First-principles data

Task: estimate the rVV10 result for SnMoTe4 in P-6m2.
Answer: formation energy per atom 0.0 eV/atom

Q: What does optB88-vdW give for HgPbCl6 in R-3?
A: The formation energy per atom is -0.8 eV/atom.

Q: What does MGGAC give for As2S2Te in R3m?
A: The conduction-band effective mass is 0.21 m_e.

Task: estimate the r²SCAN result for ordered AlSb0.75As0.25 in R-3m (1.5 GPa).
Answer: lattice parameter a 3.878 Å, unit-cell parameter c 39.95 Å, density 5.249 g/cc, average distance from each atom to its closest neighbor 2.751 Å, min. Al–1NN distance 2.653 Å and largest Al–ligand distance in the first coordination shell 2.876 Å